Calculated properties

compound	system	theory	remark	stable charge state across the band gap of monolayer MoS2 [e]
an O vacancy near the interface of amorphous Al2O3 on monolayer MoS2	6.2 Å into the amorphous Al2O3 from interface 1, at a site bonded to 3 Al	r2SCAN+rVV10	one site in one model; shallow levels aren't counted; a nearby site is lower; a lower state of another sort isn't counted; includes a wider rearrangement of the stack; a lower structure may be missing	2